| Crystal | Symmetry | Functional | Magnetic moment per atom [μB per atom] |
|---|---|---|---|
| Mg<sub>2</sub>Ni<sub>3</sub>GaO<sub>8</sub> | R3m, rhombohedral | r2SCAN | 0.21 |
| KMoF<sub>6</sub> | P4<sub>2</sub>/mcm, tetragonal | PBE | 0.00 |